r2SCAN meta-GGA run on Bi₃Sr₇O₂ (space group I4/mmm) finished: ρ × λ = 50.8 10⁻¹⁶ Ω m², (ρλ)_min (best transport axis) = 39.5 10⁻¹⁶ Ω m², ρλ figure of merit along the least favorable axis = 117.4 10⁻¹⁶ Ω m², transport spin polarization (negative if minority spins dominate) = 0.00 %
r2SCAN meta-GGA run on Bi₄Ti₄Hf (space group I4/m) finished: ρ × λ = 32.5 10⁻¹⁶ Ω m², (ρλ)_min (best transport axis) = 15.7 10⁻¹⁶ Ω m², ρλ figure of merit along the least favorable axis = 69.9 10⁻¹⁶ Ω m², transport spin polarization (negative if minority spins dominate) = -29 %
r2SCAN meta-GGA run on NiNbSi (space group Pnma) finished: ρ × λ = 18.3 10⁻¹⁶ Ω m², (ρλ)_min (best transport axis) = 13.9 10⁻¹⁶ Ω m², ρλ figure of merit along the least favorable axis = 25.4 10⁻¹⁶ Ω m², transport spin polarization (negative if minority spins dominate) = 0.00 %
r2SCAN meta-GGA run on TaMgN₂ (space group R3̄m) finished: ρ × λ = 11.1 10⁻¹⁶ Ω m², (ρλ)_min (best transport axis) = 8.2 10⁻¹⁶ Ω m², ρλ figure of merit along the least favorable axis = 41.6 10⁻¹⁶ Ω m², transport spin polarization (negative if minority spins dominate) = 0.00 %
r2SCAN meta-GGA run on PtPdTe₃ (space group R3̄m) finished: ρ × λ = 23.8 10⁻¹⁶ Ω m², (ρλ)_min (best transport axis) = 18.9 10⁻¹⁶ Ω m², ρλ figure of merit along the least favorable axis = 48.9 10⁻¹⁶ Ω m², transport spin polarization (negative if minority spins dominate) = 0.00 %
r2SCAN meta-GGA run on Hf₃Si₂ (space group P4/mbm) finished: ρ × λ = 14.8 10⁻¹⁶ Ω m², (ρλ)_min (best transport axis) = 11.4 10⁻¹⁶ Ω m², ρλ figure of merit along the least favorable axis = 17.4 10⁻¹⁶ Ω m², transport spin polarization (negative if minority spins dominate) = 0.00 %
r2SCAN meta-GGA run on TaPbSe₂ (space group P6̄m2) finished: ρ × λ = 21.3 10⁻¹⁶ Ω m², (ρλ)_min (best transport axis) = 16.4 10⁻¹⁶ Ω m², ρλ figure of merit along the least favorable axis = 52.2 10⁻¹⁶ Ω m², transport spin polarization (negative if minority spins dominate) = 0.00 %
r2SCAN meta-GGA run on Zn₅Nd₆ (space group Immm) finished: ρ × λ = 18.8 10⁻¹⁶ Ω m², (ρλ)_min (best transport axis) = 17.9 10⁻¹⁶ Ω m², ρλ figure of merit along the least favorable axis = 20.9 10⁻¹⁶ Ω m², transport spin polarization (negative if minority spins dominate) = 0.00 %
r2SCAN meta-GGA run on VCoSb (space group F-43m) finished: ρ × λ = 22.5 10⁻¹⁶ Ω m², (ρλ)_min (best transport axis) = 22.5 10⁻¹⁶ Ω m², ρλ figure of merit along the least favorable axis = 22.5 10⁻¹⁶ Ω m², transport spin polarization (negative if minority spins dominate) = 100 %